Computed values

tetragonal ZrNI in #129 by HSE06+D3(BJ) -> lowest Γ-point phonon frequency excluding acoustic modes (imaginary reported as negative) 34.30 1/cm
tetragonal In2AuPd in #123, P = 15 GPa by r2SCAN -> lowest Γ-point phonon frequency excluding acoustic modes (imaginary reported as negative) 79.98 1/cm
trigonal Hg2Cd4STe5 in #156, under biaxial strain of +2% in the (0001) plane, other dimensions fixed by PET-OMAD-S (machine-learned potential) -> lowest Γ-point phonon frequency excluding acoustic modes (imaginary reported as negative) 14.94 1/cm
Pd2HgCu3 in P4/mmm by PET-OMAD-S (machine-learned potential) -> lowest Γ-point phonon frequency excluding acoustic modes (imaginary reported as negative) 79.17 1/cm
Cu2ZnSnS4 in P-42m, -2.4% biaxial strain in the (001) plane by PBEsol -> lowest Γ-point phonon frequency excluding acoustic modes (imaginary reported as negative) 64.24 1/cm
AlLaPtAu in R3m by PBEsol -> lowest Γ-point phonon frequency excluding acoustic modes (imaginary reported as negative) 93.43 1/cm, phonon-induced electrical resistivity parallel to the basal plane at 300 K 14.70 μΩ cm, c-axis resistivity due to electron-phonon scattering at 300 K 36.13 μΩ cm, λ 0.432, electronic mean free path at T = 300 K 7.785 nm
monoclinic VRbBr6 in #12 by r2SCAN -> lowest Γ-point phonon frequency excluding acoustic modes (imaginary reported as negative) 29.69 1/cm
tetragonal Hf2Lu2O5Se2 in #139, at the lattice parameters of La2Hf2O5Se2 by r2SCAN+D3(BJ) -> lowest Γ-point phonon frequency excluding acoustic modes (imaginary reported as negative) 39.15 1/cm, one-third of the trace of the high-frequency dielectric tensor 5.219, directionally averaged long-wavelength refractive index 2.285, signed birefringence (n_ε − n_ω) -0.081
monoclinic P2S3 in #14 by PET-OMat-S+D3(BJ) (machine-learned potential) -> lowest Γ-point phonon frequency excluding acoustic modes (imaginary reported as negative) 26.20 1/cm
tetragonal Sc4SiSe3 in #139, +1% axial strain in the [100] direction by PBEsol -> lowest Γ-point phonon frequency excluding acoustic modes (imaginary reported as negative) 93.96 1/cm
cubic SnOsMn2 in #216, at the lattice parameters of Mn2FeSn by HSE06 -> lowest Γ-point phonon frequency excluding acoustic modes (imaginary reported as negative) 103.7 1/cm
Ti3Sn2S5Se5 in P3m1, at 8 GPa by r2SCAN+D3(BJ) -> lowest Γ-point phonon frequency excluding acoustic modes (imaginary reported as negative) 26.99 1/cm
Zn2STe in P3m1 by r2SCAN -> lowest Γ-point phonon frequency excluding acoustic modes (imaginary reported as negative) 30.14 1/cm
rhombohedral Mg4KSb3 in #166 by WC -> lowest Γ-point phonon frequency excluding acoustic modes (imaginary reported as negative) 49.65 1/cm
tetragonal SnIn6ZnN8 in #111 by PBEsol -> lowest Γ-point phonon frequency excluding acoustic modes (imaginary reported as negative) 88.37 1/cm
trigonal Al3InSb3As in #156 by PET-OMat-S (machine-learned potential) -> lowest Γ-point phonon frequency excluding acoustic modes (imaginary reported as negative) 34.16 1/cm